Calculations on Li substituting for Cu (site 1 of 2) in Ba2YCu4O8 in Cmmm (25% Li) with MS1 yield an electronic DOS in a window of about ±0.4 eV centered on the Fermi energy of 0.429 states/eV per atom.

With HSE, we obtain for neutral O at an interstitial site in AuSb2Sn in I-42d (supercell size: 32 atoms, reference: pure elements) (remark: doubtful: it includes the strain energy of another functional's geometry) a formation energy of -1.26 eV.

Calculations on Ni3W in P63/mmc with r²SCAN yield a length of lattice vector a of 5.040 Å, a unit cell dimension c of 4.239 Å, a ρ of 12.82 g/cc, an average nearest-neighbor distance ⟨d_NN⟩ of 2.513 Å and a smallest interatomic separation of 2.510 Å.

Calculations on S7TaTeW3 in P3m1 with HSE06+D3(BJ) yield an electronic DOS in a window of about ±0.4 eV centered on the Fermi energy of 0.167 states/eV per atom.